DFT results

## 1T-titanium disulfide in P-3m1
optB86b-vdW results
net magnetic moment: 0.0 μB per atom

## Ru4GeSi3 in R3
r²SCAN results
net magnetic moment: 0.0 μB per atom

## Hf20 S12 Sr1 in P2/m
GGA-PBEsol results
net magnetic moment: 0.0 μB per atom

## boron thiophosphate in P21
r²SCAN+rVV10 results
net magnetic moment: 0.0 μB per atom

## La2 Mg1 Ni1 O6 in R-3
r²SCAN+U results
net magnetic moment: 0.0 μB per atom

## Au1 B6 Na5 Nd4 O18 in Cm
r²SCAN results
remark: 4f moments left out
net magnetic moment: 0.0 μB per atom

## Bi7 K8 Mg8 Rh1 in P4mm
r²SCAN+rVV10 results
net magnetic moment: 0.0 μB per atom

## Ca1 Li2 Ni3 O8 in P4332
r²SCAN results
net magnetic moment: 0.0 μB per atom